Calculated properties

Within DFT (r2SCAN), ordered Cd0.5Hg0.5Se0.5Te0.5 (P3m1, #156) is found to have a lattice constant a of 4.505 Å, a lattice constant c of 7.362 Å, a density of 6.668 g/cm³, a mean distance to the nearest neighbour of 2.710 Å, a shortest distance from Hg to its first shell of neighbours of 2.729 Å and a longest distance from Hg to its first shell of neighbours of 2.837 Å. Within rVV10, ScB3N4 (Imm2) (on the lattice of AlB3N4) is found to have a density of states within about 0.2 eV of the Fermi level of 0.172 states/eV per atom. Within revPBE+D3(BJ), ordered CdSe0.5Te0.5 (R3m, #160) (remark: without LO-TO splitting) is found to have a top optical phonon of 182 cm⁻¹. Within DFT-PBE, YScO3 (P3m1) (on the lattice of LaScO3) is found to have a calculated smallest direct gap of 3.562 eV.